Calculated properties

- Ga1 La2 Te1 (001) in #63, 13.1 Å thick film: mBEEF density of states within about 0.2 eV of the Fermi level 0.804 states/eV per atom
- Ge1 Pb1 Se3 in #10: SCAN+rVV10 (remark: doubtful: it includes the strain energy of another functional's geometry) formation energy -0.2 eV per atom
- Ca3 Mg2 Zn2, film, in (100) orientation,, ca. 11 Å thick, in the ordered crystal's own setting: PBEsol lattice constant a 4.542 Å, lattice constant b 7.411 Å, mean distance to the nearest neighbour 2.845 Å, height between the outermost atoms 9.164 Å
- S1 V2 in #129, $\mathrm{S_{V}}^{0}$ (14-fold site), 24-atom supercell: r²SCAN+rVV10 density of states within about 0.4 eV of the Fermi level 0.687 states/eV per atom
- Ta3W2Mo3 in R-3m, Nb substituting for Ta, 1 in 12: PBEsol substitution energy 0.1 eV
- Au1 Cs1 H3 in #139: HSE06 formation energy -0.2 eV per atom
- Cd4HgS4Te in Imm2: PET-OMat-S (machine-learned potential) shear modulus (Hill average) 15.50 GPa, Young's modulus (Hill average) 41.97 GPa, Poisson's ratio (Hill average) 0.354, longitudinal speed of sound in a polycrystal 3.585 km/s, transverse speed of sound in a polycrystal 1.704 km/s, elastic Debye temperature 187.5 K
- chalcopyrite AGS, $\mathrm{W_{Ga}}$, 1-in-10 replacement: GW (G0W0@r²SCAN) calculated widest gap near the Fermi level 1.395 eV, calculated gap between filled and empty levels 0.308 eV [lab value: undoped AgGaS2 (I-42d): band gap = 2.76 eV (298 K)]